Simulation summary

compound & space group & system & functional & remark & result \\
\hline
Na$_{2}$CdSiO$_{4}$ & C222$_{1}$, no. 20 & He$_\text{i}^{×}$, 32-atom cell, from the pure elements & DFT-PBEsol & - & formation energy E$_{f}$ 0.49 eV \\
ordered Hf$_{0.5}$Ti$_{0.5}$GaAs & C2, no. 5 & - & DFT-r2SCAN & - & D(E) averaged from about 0.4 eV below to about 0.4 eV above E$_{F}$ 0.301 states/eV per atom \\
PbCdTe2 & R-3m & - & optB86b-vdW & doubtful: it includes the strain energy of another functional's geometry & formation enthalpy -0.33 eV per atom \\
SnSiO4 & C2221 & (110) surface, 5.1 Å film & r2SCAN+D3(BJ) & - & computed energy gap 3.39 eV \\
MgZn4O5 & C2/m & (100) surface, 13.0 Å film & DFT-r2SCAN & - & γ$_{surf}$ 2.23 J/m^2 \\
ordered CdSe$_{0.5}$Te$_{0.5}$ & P3m1, no. 156 & P$_\text{Te}$, 1 in 9 & DFT-r2SCAN & - & computed largest E$_{g}$ near the Fermi energy 0.740 eV; computed energy gap between occupied and unoccupied states 0.000 eV \\
Ir4SiGe3 & R3 & Al substituting for Si, 1 in 4 & DFT-PBEsol & doubtful & D(E) averaged from about 0.4 eV below to about 0.4 eV above E$_{F}$ 0.256 states/eV per atom \\
YSc$_{4}$Al$_{2}$N$_{7}$ & Cm, no. 8 & - & SevenNet-0 (machine-learned potential) & - & formation enthalpy -1.62 eV per atom \\
C1b MnPtSb & - & (110) slab, 8.8 Å film & DFT-PBE & - & γ$_{surf}$ 0.99 J/m^2 \\
ordered Sc$_{0.75}$In$_{0.25}$N & C2/m, no. 12 & Ga$_\text{In}$, 1 in 4 & PBE0 & - & computed largest E$_{g}$ near the Fermi energy 2.443 eV; computed energy gap between occupied and unoccupied states 2.443 eV \\
Al2B2As3Sb & Cm & (010) surface, 9.3 Å film & DFT-PBEsol & - & ionization potential (IP) 4.86 eV \\
TiSSe & P3m1, no. 156 & two-dimensional (2D) nanosheet, 3 layers & optB88-vdW & doubtful & work function φ 5.60 eV \\
Cd4Te3Se & P-43m & - & DFT-PBE & - & atomic volume 34.6 Å³/atom \\
ordered Ge$_{0.9}$Si$_{0.1}$ & R3m, no. 160 & - & GFN1-xTB (tight binding) & - & bulk modulus B 69 GPa \\
FeCo$_{2}$ & Cmcm, no. 63 & (001) slab, 6.1 Å film & vdW-DF-cx & - & D(E) averaged from about 0.2 eV below to about 0.2 eV above E$_{F}$ 1.205 states/eV per atom; spin polarization ratio near the Fermi energy -60.49 %; largest local magnetic moment (spin contribution) 2.678 Bohr magnetons \\
orthorhombic NiGe & Pnma & (010) surface, 6.9 Å film & DFT (LDA) & - & D(E) averaged from about 0.4 eV below to about 0.4 eV above E$_{F}$ 0.521 states/eV per atom \\